crystal; system; theory; remark; isotropic component of the phosphorus-31 hyperfine tensor [MHz]; dipolar ³¹P hyperfine coupling T (A∥ = A_iso + 2T) [MHz]
zinc-blende indium monophosphide; nearest-neighbor N_P–V_P pair, charge 0, spin 1/2, about C1 symmetry, nucleus: P with 4 In at 2.54 to 2.64 Å, 2.64 Å from the atom with the most spin, mean of 2 alike; DD-PBE0 on HSE06 geometries; "this charge is never the stable one; the isotropic part lacks core polarization"; 168; 19.9
zinc-blende gallium monophosphide; Ga_P, charge 0, spin 1, about C3v symmetry, nucleus: P with 4 Ga at 2.36 to 2.37 Å, 3.86 Å from the atom with the most spin, mean of 6 alike; DD-PBE0 on HSE06 geometries; "the ground state is unsure; the isotropic part lacks core polarization"; 31.0; 11.8